DFT results

Measurements on ZrTe2 (P-3m1) find a = 3.95 Å (CdI2 type) and a density of 6.38 g/cm³. trigonal zirconium ditelluride (P-3m1) was studied in PBE+D3(BJ), where its lattice constant a equals 3.877 Å, its lattice constant c equals 6.541 Å, its density equals 6.756 g/cm³, its mean distance to the nearest neighbour equals 2.887 Å, its shortest distance from Zr to its first shell of neighbours equals 2.887 Å and its longest distance from Zr to its first shell of neighbours equals 2.887 Å.

Within LDA, rhombohedral AlInO3 (R3c) (-4.5% uniaxial strain along [11-20], other dimensions held) (remark: without LO-TO splitting) is found to have a highest zone-center phonon frequency of 751 cm-1.

Within GGA-PBEsol, rhombohedral Pb2Si3C5 (R3m) (on the lattice of Sn2Si3C5) is found to have a mean distance to the nearest neighbour of 1.936 Å and a mean distance from the Pb site to its 4 nearest neighbours of 2.139 Å.

Within PBE+rVV10L, tetragonal VNbC2 (P4/mmm) is found to have a volume of 10.3 Å³/atom.

trigonal CaGaSiH (P3m1) was studied in GGA-PBE (remark: doubtful: the gap is so narrow that the bands may be inverted), where its mean electron effective mass equals 0.26 m_e.

trigonal Hg3S2Se (P3m1) (at 6 GPa) was studied in PET-OMAD-S (machine-learned potential), where its volume equals 24.2 Å³/atom.

rhombohedral Mg4Zn3O7 (R-3m) (+1.2% biaxial strain in the (0001) plane) was studied in GGA-PBE, where its volume equals 10.0 Å³/atom.

cubic ordered Sc0.75Al0.25N (P-43m) (+1.5% uniaxial strain along [110], other dimensions held) was studied in GGA-PBEsol, where its mean electron effective mass equals 0.47 m_e.

monoclinic Ta2TiVC4 (P2/m) was studied in LDA (VWN), where its density of states within about 0.2 eV of the Fermi level equals 0.398 states/eV per atom.

Within SCAN, monoclinic In3GaNAs3 (Pm) is found to have a computed band gap of 0.00 eV.

Within GGA-PBEsol, rhombohedral TiAlO3 (R3c) is found to have a density of states within about 0.2 eV of the Fermi level of 0.499 states/eV per atom, a spin polarisation near the Fermi level of 99.57 % and a largest spin moment on one atom of 0.876 μB.

trigonal Al3As2Sb (P3m1) was studied in PET-OMAD-S (machine-learned potential), where its shear modulus (Hill average) equals 32.74 GPa, its Young's modulus (Hill average) equals 83.22 GPa, its elastic constant C11 equals 107.6 GPa, its elastic constant C12 equals 38.18 GPa, its elastic constant C13 equals 32.99 GPa and its elastic constant C33 equals 121.4 GPa.

Within SevenNet-l3i5 (machine-learned potential), trigonal ordered CdS0.5Se0.5 (P3m1) (at 2 GPa) (remark: without LO-TO splitting) is found to have a highest zone-center phonon frequency of 255 cm-1.

Within GGA-PBEsol, TaNbP2 (P-6m2) (+2.25% biaxial strain in the (0001) plane) is found to have a mean Fermi velocity of 3.565 10⁵ m/s, an energy relative to the unstrained cell of 13.79 meV/atom and a mean in-plane stress, positive in tension of 6.324 GPa.

Within PBE+D3(BJ), monoclinic chromium(II) iodide (P2_1) (-3% uniaxial strain along [100]) (remark: doubtful: the gap is so narrow that the bands may be inverted) is found to have a mean electron effective mass of 0.89 m_e.

monoclinic ordered TiSe1.5S0.5 (Cm) was studied in PBE+D3(BJ), where its volume equals 19.9 Å³/atom.